CaCl2 in R-3m, sheet, 5 layers
functional: HSE06@PBE
E<sub>vac</sub> − E<sub>VBM</sub>: 8.84 eV